formula  case  functional  remark  isotropic ¹⁷⁷Hf hyperfine coupling a [MHz]  axial ¹⁷⁷Hf hyperfine coupling b (A∥ = a + 2b) [MHz]
ferroelectric orthorhombic HfO2  complex of a N atom occupying an O lattice site and a F atom occupying an O lattice site, charge +1, spin 1/2, on the O site with 3 Hf at a mean 2.10 Å and the O site with 3 Hf at a mean 2.10 Å, about C1 symmetry, nucleus: Hf with 1 N at 2.10 Å and 6 O at 2.13 to 2.22 Å, 2.1 Å from the atom with the most spin  hybrid DFT (HSE06)  the electron may be partly the host's own; the isotropic part lacks core polarization  -24.6  0.68